Computed values

tin carbide [P63mc, No. 186] by GGA-PBE -> atomic volume 16.4 Å³/atom